Calculated properties

[HSE] La₄O₄SSe₂(010) surface (space group Amm2, No. 38), outermost layer 2 Se (out of La4O4SSe2), subsurface La4O4Se2 (out of La4O4SSe2) and La4O4SSe2, from the bulk band edges: VBM depth below vacuum = 6.09 eV
[HSE] AgF₄OV(001) surface (space group P2₁/c, No. 14), outermost layer F, subsurface F, from the bulk band edges: VBM depth below vacuum = 9.26 eV
[HSE] As₂PtRb₂(010) surface (space group Cmcm, No. 63), outermost layer Rb, subsurface 2 As, from the bulk band edges (remark: The ionisation energy lies outside the usual range, so it may be wrong): VBM depth below vacuum = 1.84 eV
[HSE] hexagonal GdH₃(101̄0) surface (space group P3̄c1, No. 165), outermost layer GdH₃, subsurface H, from the bulk band edges: VBM depth below vacuum = 2.80 eV
[r2SCAN+rVV10] CuInSTe(101) surface (space group I2₁2₁2₁, No. 24), outermost layer S, subsurface In, from the bulk band edges: VBM depth below vacuum = 5.28 eV
[r²SCAN] FeN(331) surface (space group F4̄3m, No. 216), outermost layer Fe, subsurface N, from the bulk band edges: VBM depth below vacuum = 4.14 eV
[HSE] AgGaSeTe(110) surface (space group I2₁2₁2₁, No. 24), outermost layer AgGaTe₂, subsurface Se, from the bulk band edges: VBM depth below vacuum = 5.69 eV
[HSE] BaDy₂NiO₅(010) surface (space group Immm, No. 71), outermost layer 2 O, subsurface BaDy₂NiO, from the bulk band edges (remark: 4f levels left out): VBM depth below vacuum = 6.18 eV
[r²SCAN] Bi₂MgNi₂Zr(101) surface (space group I4̄2d, No. 122), outermost layer half a layer of Ni, subsurface MgBi, from the bulk band edges: VBM depth below vacuum = 3.95 eV
[HSE] α-O₆SrTa₂(010) surface, outermost layer half a layer of SrO₂, subsurface O, from the bulk band edges: VBM depth below vacuum = 7.32 eV
[HSE] SeTe₄Zn₅(101̄0) surface (space group P3m1, No. 156), outermost layer Zn₅Te₅, subsurface Zn₅Te₃Se₂, from the bulk band edges: VBM depth below vacuum = 5.58 eV
[r²SCAN] Cu₂FO₄P(201̄) surface (space group C2/c, No. 15), outermost layer O, subsurface F, from the bulk band edges: VBM depth below vacuum = 8.08 eV